[DFT (r2SCAN)] Zr3PdPt2InAl2 in Amm2: ratio of absorption cross-section to particle volume for a small sphere suspended in water at wavelengths of 400 to 700 nm = 13 μm²/μm³, ratio of absorption cross-section to particle volume for a small sphere suspended in water at wavelengths of 700 to 1350 nm = 3.9 μm²/μm³